Computed values

r2SCAN run on Ga₅Sc₃O₁₂ (P2₁, no. 4) finished: effective mass of electrons = 0.41 m_0
a sum over the Fermi surface (r²SCAN on LDA's structure, without spin-orbit coupling) run on CuTh2Te6 (Pm) finished: ⟨ħω_p⟩ = 3.83 eV, smallest principal value of the plasma frequency tensor = 0.23 eV, max. eigenvalue of the ωp tensor = 6.62 eV, root mean square Fermi velocity = 12.56 10⁵ m/s, ρλ figure of merit = 42.2 10⁻¹⁶ Ω m², resistivity–mean free path product along the most favorable axis = 14.1 10⁻¹⁶ Ω m²
r²SCAN, from the optical spectrum run on gold dioxide (AuO₂) (P4₂/mnm, no. 136) finished: Drude plasma energy ħω_p = 5.04 eV
Boltzmann equation in PET-MAD (on a structure that the potential relaxed and DFT didn't) run on Ti₂GeO₆ (C2/m, no. 12), temperature: 300 finished: mean free path above which phonons carry half of the heat at room temperature (Boltzmann transport, machine-learned potential) = 30.2 nm
PBE run on InAg₄La (F-43m, no. 216) finished: crystal density = 8.73 g/cm³, ΔE vs. competing phases = -25 meV/atom, cohesive energy (E_coh) = 3.05 eV atom⁻¹
r²SCAN+rVV10 run on FeTlSe₂ (C2/m, no. 12) finished: maximum eigenvalue of the hole effective-mass tensor = 2.65 m_0, energy separation to the next band at the valence band maximum = 0.39 eV, minimum energy separation to the next conduction band for states near the CBM = 0.00 eV, smallest energy separation to the next band among states near the valence band maximum = 0.14 eV
an independent-particle absorption spectrum (r²SCAN, shifted to HSE06's gap) run on Sb12B2O21 (P1) finished: birefringence at a wavelength of 589 nm = 0.157, index of refraction at 589 nm = 2.12, theoretical energy of the absorption threshold above the fundamental gap = 0.26 eV
r²SCAN+rVV10 run on ZrICl (P3m1) finished: width of the transparency window above the lowest plasmon = 0.00 eV, energy width of the hyperbolic regime = 1.30 eV, chroma = 23, color coordinate L* = 64, a* (CIE 1976 L*a*b*) = 21, b* color value (+ yellow, − blue) = 9
r²SCAN+rVV10 run on CaMgGaN (Pmmn) finished: crystal density = 3.37 g/cm³, ΔE vs. competing phases = 166 meV/atom, cohesive energy (E_coh) = 3.67 eV atom⁻¹, N(EF) = 0.28 per eV per atom
PBE run on RbSr(CO3)F (P-6m2) finished: magnetic moment = 0.00 μB/atom
r2SCAN run on Nb₂NaRbO₆ (R3m, no. 160) finished: formation energy = -2.70 eV atom⁻¹
r2SCAN run on AuIrTh (I4/mmm, no. 139) finished: theoretical band gap Eg = 0.00 eV